ilmenite-type ZnSnO3 (R-3) / DFT (PBE) / electron effective mass: 0.17 m_e
monoclinic ordered ZnS$_{0.5}$Se$_{0.5}$ (#8) / HSE06@PBE / computed smallest direct gap: 2.651 eV
PbSi5C5Sn (Pm) / SevenNet-l3i5 (machine-learned potential) / formation energy: 0.20 eV/atom
Ag7VO6 (R3) / r2SCAN meta-GGA / largest spin moment on one atom: 0.000 μB
monoclinic ordered Ge$_{1.5}$Si$_{1.5}$N$_4$ (#6) / PBE+rVV10L / electron effective mass: 0.37 m_e
orthorhombic AuBiF$_4$ (#65) / DFT (PBEsol) / formation energy: -1.50 eV/atom
orthorhombic CoGePtSi (#31) / MACE-MPA-0 (machine-learned potential) / formation energy: -0.47 eV/atom
LiNiVF6 (P42nm) / PBE+U / magnetic moment: 0.00 μB/atom